Calculated properties

With PBEsol ΔSCF on r2SCAN+rVV10 geometries, we obtain for a C atom (bonded to 3 H and C) of intact adsorbed MeCHO on clean Cu(111) surface (surface coverage 1.14 nm⁻²) (remark: not checked against measurements; the hole is probably overscreened in this small cell; a charge-transfer final state, so the main line may lie higher) a core-level C 1s binding-energy shift (relative to C bonded to 3 H and C in gaseous MeCHO, after adding the adsorbate-free surface's work function) of -0.63 eV.
Calculations on B on Si's site in TiSi2 (Cmcm) (the 4c Si site whose nearest neighbor is Si at 2.51 Å) with DFT (r2SCAN) (remark: not checked against measurements) yield an E_f − E_f,min for B sites, Ti-rich limit bounded by zero native defect formation energy of 0.85 eV, an E_f − E_f,min for B sites, Si-rich limit bounded by zero native defect formation energy of 0.85 eV and a defect formation energy relative to the lowest-energy B site, with chemical potentials halfway between their extremes of 0.85 eV.
Calculations on the reaction MoF6* → MoF5* + F* on Mo(110) precovered with 23.2 B per nm² (1.12 nm² cell) with optB88-vdW//rev-vdW-DF2 (remark: the same calculation in rev-vdW-DF2 missed its lab check on clean surfaces' barriers; only an estimate, as no saddle converged) yield a transition-state energy referenced to the vapour-phase reactant of -0.79 eV.
Calculations on an O atom (bonded to 1 In and 2 Ga; 3.28 Å from the defect) at an O vacancy (charge +2; the missing O was bonded to 2 In and 1 Zn; nearest metals In at 2.3 Å, In at 2.6 Å, Zn at 2.8 Å, Ga at 2.9 Å and Ga at 3.4 Å) in amorphous oxide with a metal composition of In:Ga:Zn = 3:2:1 with HSE06 on r2SCAN geometries (remark: such values missed their lab check; a learned potential made the glass) yield a ¹⁷O NMR quadrupolar coupling parameter C_Q of 4.58 MHz.
Calculations on a P monovacancy (V_P) in zinc-blende InP (charge +3, atom: In with 3 P at 2.49 Å, 3.1 Å from the defect) with r2SCAN ΔSCF (remark: such values missed their lab check, which had only other elements; one k-point can split like atoms by about 0.3 eV) yield an In 3d core-level binding energy shift from the defect-free crystal of 1.26 eV, an initial-state contribution to the In 3d core-level shift relative to the perfect crystal of 1.29 eV and a screening contribution to the In 3d binding-energy shift with respect to the pristine crystal of -0.03 eV.
With ωB97X-D3(BJ), we obtain for gas-phase ligand exchange between SiBr4 and AlCl3 to form SiBr3Cl and AlBrCl2 a length of the first reactant's silicon–bromine bond undergoing reaction of 2.18 angstrom, a BO_Mayer(Si–Br) of the reacting bond in reactant 1 of 1.26, a Hirshfeld charge q_Si in reactant 1 of 0.25 e, a length of the reacting Al–Cl bond in the second reactant of 2.07 angstrom, a MBO(Al–Cl) for the reacting bond in the second reactant of 1.27 and a charge on the aluminum centre in the second reactant by Hirshfeld partitioning of 0.54 e.
Calculations on the isolated neutral F–I diatomic system (lowest electronic state found, relative to the separated-atom limit) with scalar-relativistic ωB97M-V (remark: not checked against measurements) yield an interaction potential at an internuclear distance of 1.8 Å of -2.808 eV.
With a collision-limit estimate on PBE0-D3(BJ), we obtain for the gas-phase reaction CuBr2 → CuBr + Br (remark: not checked against measurements) a log10 of an upper bound on the high-pressure rate constant in s⁻¹ at 200 °C of -8.2, a log10 of an upper bound on the high-pressure rate constant in s⁻¹ at 300 °C of -3.9 and a log10 of an upper bound on the high-pressure rate constant in s⁻¹ at 400 °C of -1.0.